PBEsol run on Hf2FeCo6 in C2/m, +1% biaxial strain in the (010) plane finished: volume = 12.4 Å³/atom
BEEF-vdW run on CaMgSb in I4/mmm finished: density of states within about 0.2 eV of the Fermi level = 0.232 states/eV per atom
HSEsol+SOC run on CoGe2 in P4_2/mnm, (001) in-plane biaxial strain of +1% finished: computed band gap = 0.00 eV; vs expt.: unstrained CoGe2 (phase not stated): band gap 0 eV (metallic, no gap)
HSE06+D3(BJ) run on Hf2VSe4Te2 in Cm finished: net moment = 0.17 μB/atom
LDA run on Hf2ZrN in Cmmm finished: volume = 16.7 Å³/atom
r²SCAN run on Cr4Zn2CO in P-3m1 (remark: not the ground state; doubtful) finished: elastic constant C33 = 370.0 GPa, elastic constant C44 = 121.4 GPa, Poisson's ratio (Hill average) = 0.242, longitudinal speed of sound in a polycrystal = 7.071 km/s, transverse speed of sound in a polycrystal = 4.126 km/s, elastic Debye temperature = 619.2 K
LDA run on In2Al2PAs3 in Cmm2, (001) in-plane biaxial strain of +1.5% finished: computed smallest direct gap = 0.682 eV
r²SCAN run on Y3Co3Sn in Cmcm finished: volume = 20.3 Å³/atom